gas-phase reaction Nb(NtBu)(NEt2)3 → Nb(NtBu)(NEt2)2 + NEt2 | a collision-limit estimate on PBE0-D3(BJ) (remark: not checked against measurements) | log10 of an upper bound on the high-pressure rate constant in s⁻¹ at 200 °C -16.2 | log10 of an upper bound on the high-pressure rate constant in s⁻¹ at 300 °C -9.7 | log10 of an upper bound on the high-pressure rate constant in s⁻¹ at 400 °C -5.1
gas-phase reaction [MgBr2]2 → 2 MgBr2 | a collision-limit estimate on ωB97M-V//PBE0-D3(BJ) (remark: not checked against measurements) | log10 of an upper bound on the high-pressure rate constant in s⁻¹ at 200 °C -0.3 | log10 of an upper bound on the high-pressure rate constant in s⁻¹ at 300 °C 2.7 | log10 of an upper bound on the high-pressure rate constant in s⁻¹ at 400 °C 4.9
gas-phase reaction SiH2(NH3) → SiH2 + NH3 | a collision-limit estimate on PBE0-D3(BJ) (remark: not checked against measurements) | log10 of an upper bound on the high-pressure rate constant in s⁻¹ at 200 °C 3.5 | log10 of an upper bound on the high-pressure rate constant in s⁻¹ at 300 °C 5.8 | log10 of an upper bound on the high-pressure rate constant in s⁻¹ at 400 °C 7.4
gas-phase reaction [SrBr2]2 → 2 SrBr2 | a collision-limit estimate on ωB97M(2)//PBE0-D3(BJ) (remark: not checked against measurements) | log10 of an upper bound on the high-pressure rate constant in s⁻¹ at 200 °C -6.3 | log10 of an upper bound on the high-pressure rate constant in s⁻¹ at 300 °C -1.8 | log10 of an upper bound on the high-pressure rate constant in s⁻¹ at 400 °C 1.3
gas-phase reaction AlCl2(NHiPr) → AlCl2 + NHiPr | a collision-limit estimate on ωB97M-V//PBE0-D3(BJ) (remark: not checked against measurements) | log10 of an upper bound on the high-pressure rate constant in s⁻¹ at 200 °C -27.1 | log10 of an upper bound on the high-pressure rate constant in s⁻¹ at 300 °C -18.8 | log10 of an upper bound on the high-pressure rate constant in s⁻¹ at 400 °C -13.0
gas-phase reaction Zr(MeCp)(OMe)3 → Zr(MeCp)(OMe)2 + OMe | a collision-limit estimate on PBE0-D3(BJ) (remark: not checked against measurements) | log10 of an upper bound on the high-pressure rate constant in s⁻¹ at 200 °C -27.1 | log10 of an upper bound on the high-pressure rate constant in s⁻¹ at 300 °C -19.0 | log10 of an upper bound on the high-pressure rate constant in s⁻¹ at 400 °C -13.3
gas-phase reaction Sr(iPr-amd)2 → Sr(iPr-amd) + iPr-amd, iPr-amd: N,N'-diisopropylacetamidinato | a collision-limit estimate on ωB97M-V//PBE0-D3(BJ) (remark: not checked against measurements) | log10 of an upper bound on the high-pressure rate constant in s⁻¹ at 200 °C -24.5 | log10 of an upper bound on the high-pressure rate constant in s⁻¹ at 300 °C -16.6 | log10 of an upper bound on the high-pressure rate constant in s⁻¹ at 400 °C -11.0
gas-phase reaction Bi(NEt2)3 → Bi(NEt2)2 + NEt2 | a collision-limit estimate on PBE0-D3(BJ) (remark: not checked against measurements) | log10 of an upper bound on the high-pressure rate constant in s⁻¹ at 200 °C 1.7 | log10 of an upper bound on the high-pressure rate constant in s⁻¹ at 300 °C 5.0 | log10 of an upper bound on the high-pressure rate constant in s⁻¹ at 400 °C 7.3
gas-phase reaction [LuCl3]2 → 2 LuCl3 | a collision-limit estimate on CCSD(T)//PBE0-D3(BJ) (remark: not checked against measurements) | log10 of an upper bound on the high-pressure rate constant in s⁻¹ at 200 °C -6.5 | log10 of an upper bound on the high-pressure rate constant in s⁻¹ at 300 °C -2.1 | log10 of an upper bound on the high-pressure rate constant in s⁻¹ at 400 °C 1.0
gas-phase reaction WCp(CO)2(NO) → WCp(CO)(NO) + CO | a collision-limit estimate on ωB97M-V//PBE0-D3(BJ) (remark: not checked against measurements; a ground state's spin is unsure) | log10 of an upper bound on the high-pressure rate constant in s⁻¹ at 200 °C -8.5 | log10 of an upper bound on the high-pressure rate constant in s⁻¹ at 300 °C -3.8 | log10 of an upper bound on the high-pressure rate constant in s⁻¹ at 400 °C -0.6
gas-phase reaction SeH(OEt) → SeH + OEt | a collision-limit estimate on ωB97M(2)//PBE0-D3(BJ) (remark: not checked against measurements) | log10 of an upper bound on the high-pressure rate constant in s⁻¹ at 200 °C -6.3 | log10 of an upper bound on the high-pressure rate constant in s⁻¹ at 300 °C -2.1 | log10 of an upper bound on the high-pressure rate constant in s⁻¹ at 400 °C 0.9
the gas-phase reaction TiCl(OiPr)3 → TiCl(OiPr)2 + OiPr | a collision-limit estimate on PBE0-D3(BJ) (remark: not checked against measurements) | log10 of an upper bound on the high-pressure rate constant in s⁻¹ at 200 °C -22.6 | log10 of an upper bound on the high-pressure rate constant in s⁻¹ at 300 °C -15.1 | log10 of an upper bound on the high-pressure rate constant in s⁻¹ at 400 °C -9.8
gas-phase reaction NI3 → NI2 + I | a collision-limit estimate on r2SCAN-D4//PBE0-D3(BJ) (remark: not checked against measurements) | log10 of an upper bound on the high-pressure rate constant in s⁻¹ at 200 °C 8.7 | log10 of an upper bound on the high-pressure rate constant in s⁻¹ at 300 °C 10.1 | log10 of an upper bound on the high-pressure rate constant in s⁻¹ at 400 °C 11.1
gas-phase reaction CI4 → CI3 + I | a collision-limit estimate on ωB97M-V//PBE0-D3(BJ) (remark: not checked against measurements) | log10 of an upper bound on the high-pressure rate constant in s⁻¹ at 200 °C 1.5 | log10 of an upper bound on the high-pressure rate constant in s⁻¹ at 300 °C 4.3 | log10 of an upper bound on the high-pressure rate constant in s⁻¹ at 400 °C 6.3
gas-phase reaction TiCl4(thf) → TiCl4 + THF, thf: tetrahydrofuran | a collision-limit estimate on r2SCAN-D4//PBE0-D3(BJ) (remark: not checked against measurements) | log10 of an upper bound on the high-pressure rate constant in s⁻¹ at 200 °C 12.4
gas-phase reaction SnH2Br2 → SnH2Br + Br | a collision-limit estimate on PBE0-D3(BJ) (remark: not checked against measurements) | log10 of an upper bound on the high-pressure rate constant in s⁻¹ at 200 °C -18.5 | log10 of an upper bound on the high-pressure rate constant in s⁻¹ at 300 °C -12.3 | log10 of an upper bound on the high-pressure rate constant in s⁻¹ at 400 °C -8.0